- cuprite cuprous oxide, (111) face, t_film = 7.4 Å: DFT (PBE) average nearest-neighbour interatomic distance 1.869 angstrom, film thickness (nucleus to nucleus) 6.300 angstrom, shortest interatomic distance 1.850 angstrom
- ordered TiGe₀.₅Si₁.₅ (C2), (100) face, t_film = 6.4 Å: DFT (PBE) average nearest-neighbour interatomic distance 2.555 angstrom, film thickness (nucleus to nucleus) 4.522 angstrom, shortest interatomic distance 2.518 angstrom
- InTiZrN (P6̄m2), (112̄0) face, t_film = 8.0 Å: DFT (PBE) average nearest-neighbour interatomic distance 2.306 angstrom, film thickness (nucleus to nucleus) 6.746 angstrom, shortest interatomic distance 1.951 angstrom
- AlTi₂N (P6₃/mmc), (112̄0) face, t_film = 7.5 Å: DFT (PBE) average nearest-neighbour interatomic distance 2.205 angstrom, film thickness (nucleus to nucleus) 5.909 angstrom, shortest interatomic distance 1.943 angstrom
- Ga3NPAs (P3m1), (11-20) surface, 5.6 Å film: DFT (PBE) average nearest-neighbour interatomic distance 2.169 angstrom, film thickness (nucleus to nucleus) 4.644 angstrom, shortest interatomic distance 1.888 angstrom
- Al₃Ga₂P₂As₃ (Imm2), (100) face, t_film = 7.9 Å: DFT (PBEsol) average nearest-neighbour interatomic distance 2.388 angstrom, film thickness (nucleus to nucleus) 6.557 angstrom, shortest interatomic distance 2.325 angstrom
- PdRb₂Te₂ (Immm), (100) face, t_film = 6.0 Å: DFT-LDA average nearest-neighbour interatomic distance 2.913 angstrom, film thickness (nucleus to nucleus) 4.401 angstrom, shortest interatomic distance 2.517 angstrom
- InAg₃, (111)-oriented slab, thickness ≈ 10 Å, Au substituted for the outermost In: DFT (PBEsol) average nearest-neighbour interatomic distance 2.860 angstrom, z_max − z_min of the atomic positions 7.062 angstrom, nearest-neighbor distance between a substituted site and the rest of the film 2.848 angstrom
- RuTiO₄ (Cmmm), (010) face, t_film = 6.7 Å: DFT (PBE) average nearest-neighbour interatomic distance 1.892 angstrom, film thickness (nucleus to nucleus) 6.072 angstrom, shortest interatomic distance 1.826 angstrom
- AlInAsSb (R3m), (112̄0) face, t_film = 6.5 Å: DFT (PBEsol) average nearest-neighbour interatomic distance 2.545 angstrom, film thickness (nucleus to nucleus) 4.897 angstrom, shortest interatomic distance 2.426 angstrom
- Ir₂SbAsS₂ (P2₁), (001) face, t_film = 5.9 Å: DFT (PBEsol) average nearest-neighbour interatomic distance 2.346 angstrom, film thickness (nucleus to nucleus) 4.597 angstrom, shortest interatomic distance 2.274 angstrom
- Sn₂Ge₂Se₃Te (Pm), two-dimensional crystal, 1-layer-thick film: rev-vdW-DF2 average nearest-neighbour interatomic distance 2.706 angstrom, z_max − z_min of the atomic positions 8.750 angstrom, a-axis length 4.168 angstrom, length of lattice vector b 4.322 angstrom
- manganese phosphide, (001)-oriented slab, thickness ≈ 9 Å, Te substituted for the outermost P: DFT (PBE) average nearest-neighbour interatomic distance 2.340 angstrom, z_max − z_min of the atomic positions 9.159 angstrom, nearest-neighbor distance between a substituted site and the rest of the film 2.695 angstrom
- boron nitride (Fmm2), two-dimensional crystal, 2 ML: rev-vdW-DF2 average nearest-neighbour interatomic distance 1.450 angstrom, z_max − z_min of the atomic positions 3.340 angstrom, mean interlayer d-spacing 3.340 angstrom
- hexagonal sodium antimonide, (0001) face, t_film = 19.1 Å: r2SCAN meta-GGA average nearest-neighbour interatomic distance 3.101 angstrom, film thickness (nucleus to nucleus) 17.21 angstrom, shortest interatomic distance 3.071 angstrom
- ordered In₀.₅Ga₀.₅P (P3m1), (112̄0) face, t_film = 8.1 Å: DFT (PBE) average nearest-neighbour interatomic distance 2.405 angstrom, film thickness (nucleus to nucleus) 6.734 angstrom, shortest interatomic distance 2.327 angstrom